crystal & system & method & remark & result \\
\hline
Al(CH$_{3}$)$_{3}$(ads) → Al(CH$_{3}$)$_{2}$(ads) + CH$_{3}$(ads) on the Al-terminated (110) surface of Al$_{3}$Ti at a N(CH$_{3}$)$_{2}$ precoverage of 3.6 nm⁻² & 1.4 nm² cell & rev-vdW-DF2 & this method puts whole depositions too far uphill; an adsorbed state may be short-lived; it may split as it lands; the layer rearranges into a higher form than its reference, and a lower one may exist & reaction energy with each species adsorbed separately -0.13 eV \\
surface reaction WOCl$_{4}$_ad → WOCl$_{3}$_ad + Cl_ad on Si-terminated WSi$_{2}$(112) (tetragonal phase) in the presence of 12.1 coadsorbed O per nm² & 1.24 nm² cell & rev-vdW-DF2 & this method puts whole depositions too far uphill; the surface itself rearranges; it may split as it lands; the layer rearranges into a higher form than its reference, and a lower one may exist; an adsorbed state may be short-lived; may include a further rebuilding of the surface & reaction energy with each species adsorbed separately 0.63 eV \\
a-GeO$_{2}$ & reaction Ge-O + NH3 → Ge-NH2 + H-O of one molecule with one Ge-O bond, at one 1.75 Å bond picked for a low transition state, with the attacked Ge bonded to 4 O, and the leaving O to 2 Ge at an angle of 160° to the bond & rev-vdW-DF2 on r2SCAN+rVV10 geometries & the same calculation in r2SCAN+rVV10 missed its lab check on reaction energies; a learned potential made the glass; the product is barely a minimum & energy change on reaction, starting from the free gas and the gas-free glass (negative when favoured) -0.19 eV \\
the reaction CH2C* → CH2* + C* on Co/Si-terminated CoSi2(110) & - & optB88-vdW//rev-vdW-DF2 & not checked against measurements & reaction energy with each species adsorbed separately 0.23 eV \\
reaction Sc(Me-amd)2* + H* → Sc(Me-amd)* + HMe-amd* on Sc/Si-terminated ScSi(010) (axes c < a < b) & HMe-amd: N,N'-dimethylacetamidine, Me-amd: N,N'-dimethylacetamidinate & optB88-vdW//rev-vdW-DF2 & this method puts whole depositions too far uphill & reaction energy with each species adsorbed separately 2.60 eV \\
splitting of COOH* into CO* + OH* on the mixed aluminum/ruthenium-terminated RuAl(110) surface & - & rev-vdW-DF2 & not checked against measurements & reaction energy with each species adsorbed separately -1.27 eV \\
clean (11$\bar{2}$0) AlN & reaction Zn(C2H5)2(g) → ZnC2H5* + C2H5* (dissociative adsorption; ZnC2H5 goes to the N atom and C2H5 to the Al atom) at two bonded surface atoms (bare Al and bare N), 1.07 nm² cell & r2SCAN+rVV10 & not checked against measurements; the path is probably at a poor site & reaction energy relative to the separated reactants -1.84 eV \\
COOH* dissociation to CO$_{2}$* + H* at the (100) surface of iridium & - & rev-vdW-DF2 & not checked against measurements & reaction energy with each species adsorbed separately 0.23 eV \\
the reaction Si(CH3)3(OH)* → Si(CH3)3* + OH* on W(110) & - & RPBE//rev-vdW-DF2 & not checked against measurements & reaction energy with each species adsorbed separately -0.07 eV \\
reaction Ta(NH2)Cp(CO)3* → Ta(NH2)Cp(CO)2* + CO* on N-terminated ε-TaN(10-11) & - & rev-vdW-DF2 & this method puts whole depositions too far uphill & reaction energy with each species adsorbed separately -1.31 eV \\
elementary step Si$_{2}$H$_{6}$* → 2 SiH$_{3}$* on a Mo$_{3}$Si(110) slab with Si termination and 3.7 N(CH$_{3}$)$_{2}$/nm² precoverage & 1.35 nm² cell & RPBE//rev-vdW-DF2 & not checked against measurements; the layer rearranges into a higher form than its reference, and a lower one may exist; an adsorbate has partly split; an adsorbed state may be short-lived; the search may have missed a lower arrangement of the layer & reaction energy with each species adsorbed separately 0.72 eV \\
(2×1)-reconstructed Si$_{0.5}$Ge$_{0.5}$(100) surface with each dimer atom terminated by one hydrogen atom & etch step (*Ge)(*Si)(*SiH)GeH + H2O2(g) → (*Ge)(*Si)GeH(OH) + *SiH(OH) (H2O2 breaking the Ge-Si dimer bond), at the Ge that starts bonded to H at 1.54, Si at 2.40, Si at 2.46 and Ge at 2.44 Å, whose 2.46 Å bond breaks, 1.22 nm² cell & RPBE//r2SCAN+rVV10 & not checked against measurements; one random arrangement of the alloy & reaction energy from separated reactants to product -3.83 eV \\